At the an optimally tuned hybrid (PBE-based, with a spin-orbit correction) level, CaMg4ZnP4 (P3m1) shows a min. direct gap minus Eg (optimally tuned hybrid DFT) of 0.42 eV.
According to r2SCAN, NaHSO4 (P1) has an electronic contribution to the dielectric constant from r2SCAN of 2.27.
According to r²SCAN+U, K3MgCo2F9 (P4/mmm, No. 123) has a calculated smallest valence-to-conduction band separation at the same k-point of 3.92 eV.
According to HSE06, LiCN (P63mc) has a magnetic moment of 0.00 Bohr magnetons per atom.
At the PBE level, CsAgTe (P63/mmc, No. 194) shows an E_form of -0.68 eV/atom.
According to r2SCAN, Ti2FeNiSb2 (R3m, No. 160) has a magnetic moment of 0.00 Bohr magnetons per atom.
At the PBE level, SrTiGe (P4/nmm, No. 129) shows a highest magnetic moment on any atom of 0.30 μ_B, a magnetic polarization J of 0.00 T, an unsigned degree of spin polarisation at EF of 0.0 % and a lowest energy among non-FM spin configurations, referenced to FM of -1 meV per magnetic atom.
At the HSE06 level, CaI2 (P-3m1, No. 164) shows a calculated smallest valence-to-conduction band separation at the same k-point of 5.28 eV.
According to r²SCAN+rVV10, AlSBr (P3m1) has an E_form of -1.23 eV/atom.
According to r²SCAN+rVV10, delafossite LuAgO2 has an atomic volume of 15.4 Å³ per atom.
At the r2SCAN level, Cu2GeO4 (I-42m, No. 121) shows an atomic volume of 12.0 Å³ per atom.
According to r2SCAN, ZrSeCl2 (Pnma) has an atomic volume of 29.3 Å³ per atom.
At the r2SCAN level, AgTaWO6 (R3, No. 146) shows an atomic volume of 12.9 Å³ per atom.
According to HSE06, Li2LuCuCl6 (P-31c) has a calculated smallest valence-to-conduction band separation at the same k-point of 4.77 eV.
According to r²SCAN+U, BaGdMoO4 (Cmcm) has a theoretical density of 7.27 g/cc.
At the r2SCAN level, Sr2CdWO6 (C2/m, No. 12) shows an electronic contribution to the dielectric constant from r2SCAN of 4.33.